Simulation summary

compound & system & method & remark & formation energy (against Ru(s), CH4(g), H2O(g) and H2(g)) [eV] & change in adsorption energy from the clean surface (positive if weaker) [eV] \\
\hline
Ru(CO) on Ru(0001) with 9.8 preadsorbed CO per nm² & 1.02 nm² cell & rev-vdW-DF2 & this method missed its lab check on clean surfaces; an adsorbed state may be short-lived & 3.27 & 1.02 \\